## Ba4SbTe2Cl (I4/mmm)
r²SCAN results
a-axis lattice constant: 6.969 Å
unit-cell parameter c: 14.03 Å

## V2MoSi (P4_2/mmc)
r²SCAN results
a-axis lattice constant: 4.709 Å
unit-cell parameter c: 4.840 Å

## InGa3P2As2 (R3m), Ge-on-P substitution (GeP) (next to 3 Ga and 1 In), 1/8 substitution
r²SCAN results
a-axis lattice constant: 4.000 Å
unit-cell parameter c: 39.77 Å
average distance from the dopant site to its 4 nearest neighbors: 2.456 Å
relative change in volume per atom: 0.581 %

## K4Y2Sb2Se7I (Cm), closely spaced dopants
r²SCAN results
a-axis lattice constant: 14.92 Å
cell length b: 17.76 Å
unit-cell parameter c: 9.059 Å
shortest I–I distance: 4.091 Å

## TaZrS4 (P2/m)
r²SCAN+D3(BJ) results
a-axis lattice constant: 5.875 Å
cell length b: 3.492 Å
unit-cell parameter c: 6.092 Å

## V2Ru3Ir3 (P-6m2)
r²SCAN results
a-axis lattice constant: 5.412 Å
unit-cell parameter c: 4.289 Å

## La3CdO4 (Pm-3m)
r²SCAN results
a-axis lattice constant: 5.124 Å

## AgTaO3 (R-3c), Nb substituting for Ta, 1 in 8
r²SCAN results
a-axis lattice constant: 5.525 Å
unit-cell parameter c: 13.79 Å
average distance from the dopant site to its 6 nearest neighbors: 1.993 Å
relative change in volume per atom: -0.013 %

## Ti2CoZn (P4/mmm)
r²SCAN results
a-axis lattice constant: 3.013 Å
unit-cell parameter c: 6.177 Å

## Cd4SSe2Te (Amm2), In-on-Cd substitution (InCd) (next to 2 S and 2 Se), In doping level: 12.5%
r²SCAN results
a-axis lattice constant: 4.418 Å
cell length b: 8.778 Å
unit-cell parameter c: 12.43 Å
average distance from the dopant site to its 4 nearest neighbors: 2.718 Å
relative change in volume per atom: 2.072 %

## Pt4Pd3 (Immm)
r²SCAN results
a-axis lattice constant: 2.760 Å
cell length b: 3.939 Å
unit-cell parameter c: 19.45 Å
calculated density: 17.27 g/cc
average nearest-neighbor distance: 2.760 Å
smallest interatomic separation: 2.760 Å

## Ag2K2GeSe4 (Fddd, #70), K-site Rb, 1 out of 8
r²SCAN results
a-axis lattice constant: 6.654 Å
cell length b: 13.91 Å
average distance from the dopant site to its 17 nearest neighbors: 3.929 Å
relative change in volume per atom: 1.132 %

## VWSn (I4/mmm)
r²SCAN results
a-axis lattice constant: 3.183 Å
unit-cell parameter c: 21.23 Å
calculated density: 10.91 g/cc
average nearest-neighbor distance: 2.698 Å
smallest interatomic separation: 2.640 Å

## ordered Ba0.5Sr1.5Zn (P4mm)
r²SCAN results
a-axis lattice constant: 3.989 Å
unit-cell parameter c: 14.68 Å

## ordered GeS1.5Se0.5 (Cm), Te-on-Se substitution (TeSe), 1/6 substitution
r²SCAN+D3(BJ) results
a-axis lattice constant: 10.78 Å
cell length b: 5.937 Å
unit-cell parameter c: 6.094 Å
average distance from the dopant site to its 2 nearest neighbors: 2.557 Å
relative change in volume per atom: 1.622 %

## Pb3Zr2TiO9 (Cm)
r²SCAN results
a-axis lattice constant: 5.762 Å
cell length b: 17.29 Å
unit-cell parameter c: 4.227 Å

## PbTi3O7 (P21/m), Ge substituting for Pb, 1 in 4
r²SCAN results
a-axis lattice constant: 6.586 Å
cell length b: 3.781 Å
unit-cell parameter c: 10.76 Å
average distance from the dopant site to its 5 nearest neighbors: 2.313 Å
relative change in volume per atom: -0.997 %

## Ca5Ga3 (Fmmm)
r²SCAN results
a-axis lattice constant: 11.20 Å
cell length b: 11.20 Å
unit-cell parameter c: 14.86 Å

## Pb2Cd6S3Se5 (Cm)
GGA-PBEsol results
a-axis lattice constant: 28.98 Å
cell length b: 4.311 Å
unit-cell parameter c: 7.624 Å

## Y2PtSi3 (P6/mmm), Au-on-Pt substitution (AuPt), 1/4 substitution
r²SCAN results
a-axis lattice constant: 8.110 Å
unit-cell parameter c: 4.129 Å
average distance from the dopant site to its 3 nearest neighbors: 2.398 Å
relative change in volume per atom: 0.556 %

## L12 Pt3Sn (Pm-3m), Be substituting for Pt, 4.17% Be
GGA-PBEsol results
a-axis lattice constant: 4.001 Å
average distance from the dopant site to its 12 nearest neighbors: 2.853 Å
relative change in volume per atom: -0.383 %

## Zn8S3Se4Te (Pm), Br-on-S substitution (BrS) (site 1 of 3), 1/6 substitution
r²SCAN results
a-axis lattice constant: 6.941 Å
cell length b: 4.023 Å
unit-cell parameter c: 13.13 Å
average distance from the dopant site to its 4 nearest neighbors: 2.692 Å
relative change in volume per atom: 3.090 %

## ordered CdSe0.6Te0.4 (Cm), S-on-Te substitution (STe) (site 1 of 2), 1/6 substitution
r²SCAN results
a-axis lattice constant: 7.666 Å
cell length b: 4.426 Å
unit-cell parameter c: 18.23 Å
average distance from the dopant site to its 4 nearest neighbors: 2.561 Å
relative change in volume per atom: -2.206 %

## BaAg2SnS3Se (P1), Cl-on-Se substitution (ClSe), 1/4 substitution
r²SCAN results
a-axis lattice constant: 6.454 Å
cell length b: 6.503 Å
unit-cell parameter c: 6.517 Å
average distance from the dopant site to its 2 nearest neighbors: 2.734 Å
relative change in volume per atom: 0.115 %